amorphous InGaZnO4, interstitial H (charge 0; as H on metal; nearest metals Zn at 1.7 Å, Ga at 2.4 Å, In at 2.7 Å, Zn at 2.8 Å and Ga at 2.9 Å) | LAK on r²SCAN geometries (remark: not checked against measurements; a learned potential made the glass; the structure isn't a minimum in HSE06; this form is never the stable one in HSE06) | square root of the second central moment of the full EPR spectrum due to In, Ga and H hyperfine interactions 15.8 mT | root-mean-square width of the entire electron spin resonance spectrum arising from indium, gallium and hydrogen hyperfine interactions (neglecting the nucleus that broadens it most) 6.5 mT | normalized participation ratio of the spin density (~170-atom cell) 0.036